Computed values

the reaction cod* → cyclo[CH2CH2CHCHCH2CHCHCH]* + H* on Rh(211), cod: 1,5-cyclooctadiene by RPBE//rev-vdW-DF2 => reaction barrier measured from the adsorbed reactant 0.59 eV, energy of the activated complex relative to the reactant in the gas phase -0.36 eV
Σ53 (720)[001] symmetric tilt grain boundary in fcc Al by r2SCAN + Landauer transport (remark: this method missed its lab check) => resistance–area product (RA) 0.326 fΩ m², mean probability of electron backscattering at the interface 31.9 %, Landauer conductance per unit area 0.9803 ×10¹⁵ S/m²
α-quartz SiO<sub>2</sub>(0001) with a geminal silanol surface concentration of 9.7 × 10¹⁴ cm⁻², C atom (bonded to 3 H and C; one of 3 alike) of intact adsorbed AlEt3, adsorbed at a surface density of 0.70 × 10¹⁴ per cm² by PBEsol ΔSCF on r2SCAN+rVV10 geometries (remark: its lab check passed, but had no case like this) => C 1s core-level binding energy (CLBE, from the surface's pre-adsorption vacuum level, aligned to one measured peak) 289.45 eV
amorphous-phase InGaZnO<sub>4</sub>, Zn atom (neighbours O at 1.90, 1.90 and 1.92 Å; H at 1.71 Å; nearest metal Ga at 3.12 Å; 1.71 Å from the defect) at interstitial H (charge 0; as H on metal; nearest metals Zn at 1.7 Å, Zn at 2.0 Å, Ga at 2.7 Å, Zn at 2.9 Å and In at 3.2 Å) by r2SCAN (remark: a learned potential made the glass; this form is never the stable one in HSE06) => s-projected atomic spin population (PAW sphere) -0.008 electrons, p component of the local spin magnetization in the PAW sphere 0.019 electrons, d component of the site-projected spin magnetisation (PAW sphere) 0.068 electrons
the aqueous cleavage of the Si-N bond of Si(NH2)2F-NHSiH3 (a cluster model of silicon nitride) by NH2O⁻, 3 further explicit waters, etchant at 1 mol/L, associative path by PBE0-D3(BJ)/SMD//B3LYP-D4 (remark: this method missed its lab check) => G(reactant complex) − G(separated reactants) at 25 °C 13.5 kJ/mol, activation free energy from the separated reactants to the first transition state (Si–O bond formation) at 25 °C 47.2 kJ/mol, Gibbs free energy of the first intermediate (adduct) relative to the separated reactants at 25 °C -10.4 kJ/mol, TS2 free energy referenced to the free reactants (H-transfer step, T = 25 °C) 0.2 kJ/mol, ΔG of the second intermediate vs. separated reactants (adduct, 25 °C) -13.2 kJ/mol, TS3 free energy referenced to the free reactants (Si-O bond making, 25 °C) 43.8 kJ/mol
HBr adsorbed on Si-terminated C54-TiSi2(111) precovered with 8.8 Br per nm², 1.36 nm² cell by RPBE//rev-vdW-DF2 (remark: the same calculation in rev-vdW-DF2 missed its lab check on clean surfaces; the surface itself rearranges; an adsorbed state may be short-lived; the layer has a lower arrangement that the search missed; the search may have missed a lower arrangement of the layer; may include a further rebuilding of the surface; the layer is metastable) => E<sub>ads</sub> (negative if bound) 0.07 eV, ΔE<sub>ads</sub> relative to the clean surface (positive = weaker adsorption) 0.03 eV
ethylenediamine-assisted hydrolysis of the Si–N bond in the silicon nitride cluster model Si(OH)<sub>3</sub>-NH<sub>2</sub> in aqueous solution, 3 additional explicit water molecules, 1 M etchant, associative mechanism by PBE0-D3(BJ)/SMD//B3LYP-D4 (remark: this method missed its lab check; ωB97M-V's Si-N barriers are far below those from measured etch rates) => Gibbs free energy barrier at 25 °C (largest rise from the reactants or any preceding minimum) 41.9 kJ/mol, decadic logarithm of the Eyring–Polanyi rate per bond in s⁻¹ at 25 °C with etchant at 1 mol dm⁻³ 5.5
surface-bound CF<sub>2</sub>CCHC(CF<sub>2</sub>)O on aluminum-terminated θ-CuAl<sub>2</sub>(001) by RPBE//rev-vdW-DF2 (remark: the same calculation in rev-vdW-DF2 missed its lab check; some starts fell apart, so it may be short-lived) => E<sub>f</sub> (vs. H<sub>2</sub>O(g), CH<sub>4</sub>(g), HF(g), H<sub>2</sub>(g)) 9.69 eV
Co_3 on clean Ti-terminated TiN(111), best structure from the search, no reaction with the substrate by PBEsol (remark: the same calculation in r2SCAN+rVV10 missed its lab check; the program warned about an electronic state; the slab's magnetism may be an artefact; its magnetic state differs between methods) => ΔE per atom relative to bulk metal 0.49 eV, mean adsorption energy per atom relative to free atoms (positive = exothermic) 5.33 eV
a-InGaZnO (In:Ga:Zn = 5:1:6) with one O atom replaced by N by HISS (remark: a learned potential made the glass; not checked against measurements, and a related check on crystals missed) => site-to-site standard deviation of the oxygen vacancy filling energy (from ½N<sub>2</sub>, charge 0 → -1, E<sub>F</sub> at the conduction band minimum) 0.47 eV, site-to-site standard deviation of the oxygen vacancy filling energy (from ½N<sub>2</sub>, charge +2 → -1, E<sub>F</sub> at the conduction band minimum) 0.78 eV
gas-phase ion-pair dissociation e⁻ + SnCl<sub>2</sub>(NH<sub>3</sub>) → SnCl(NH<sub>3</sub>)⁺ + Cl⁻ + e⁻ by r2SCAN-D4//ωB97X-D3(BJ) (remark: not checked against measurements) => 0 K thermochemical threshold energy 6.83 eV
bare m-HfO<sub>2</sub>(-111) surface, F atom (bonded to C; one of 6 alike) of intact adsorbed octafluorocyclobutane, adsorbed at a surface density of 0.76 × 10¹⁴ per cm² by r2SCAN+rVV10 => interatomic distance between bonded F and C atoms 1.34 Å, vertical position with respect to the top non-H surface atom prior to adsorption 4.2 Å